[r2SCAN] LaAg8Al4 [I4/mmm]: calculated bandgap = 0.0 eV
[r2SCAN] K2OsCdH6 [P-3m1]: calculated bandgap = 2.4 eV
[HSE06] triclinic C22H36CoN6O12 [P-1, No. 2]: calculated bandgap = 4.0 eV
[HSE06] monoclinic Sr6Sb3P [P21/c, No. 14]: calculated bandgap = 1.4 eV
[HSE06] C13H17FO2 [C2]: calculated bandgap = 5.3 eV
[HSE06] tetragonal sodium rhenium fluoride (Na2ReF6) [P42/mnm, No. 136]: calculated bandgap = 4.0 eV
[HSE06] CuPO3F·2H2O [P21/c]: calculated bandgap = 4.4 eV
[HSE06] rhombohedral Pb2SbI [R-3m, No. 166]: calculated bandgap = 0.2 eV